DFT results

formula; case; theory; remark; shortest Co_ads–Al_surf bond distance [angstrom]; shortest C_ads–Al_surf bond distance [angstrom]; largest change in Co-C bond length on adsorption [angstrom]; maximum change in C–C bond length upon adsorption [angstrom]; largest change in C-H bond length on adsorption [angstrom]
C5H5Co(CO)2 on clean Al(111); coverage 0.91 per nm², intact; r2SCAN+rVV10; partly dissociated, with a bond stretched by over 18%; 2.42; 2.09; 1.683; -0.075; 0.017